DFT results

Formula  Space group  Theory  Remark  Heat of formation [eV atom⁻¹]
FeVO₃  #146  rVV10  doubtful: it includes the strain energy of another functional's geometry  -1.97
Zn4SeS2Te  Cm  r²SCAN  -  -0.79
Ga₃PNSb  #8  PBEsol  -  -0.04
La4YSi2O12  Cm  PBEsol  -  -3.18
AgPrO  #129  r²SCAN  -  -2.16
TlHg₂LiS₄  #121  AM05  doubtful: it includes the strain energy of another functional's geometry  -0.36
Zn₂CdMg₂S₅  #160  LDA  doubtful: it includes the strain energy of another functional's geometry  -1.07
Cs2SnCl4IBr  I4mm  r²SCAN  -  -1.66
Hf₂SiC  #194  r²SCAN  -  -0.87
TaLaO₄  #36  PBEsol  -  -3.29
Mo3Ag  Cmmm  LDA  -  0.22
SnGe₂S₆  #15  r²SCAN  -  -0.39
ZrNbCSi  P-3m1  r2SCAN+D3(BJ)-ATM  -  -0.76
InPdZr₆  #200  LDA  -  -0.34
V2Ru3Cu  P4/mmm  HSE06  -  -0.33
Pt₂ZrS₅Se  #156  HSE06+D3(BJ)  -  -0.92